Cd₃Hg₃S₄Se₂ in P3m1 by PBEsol → volume per atom 26.2 Å^3/atom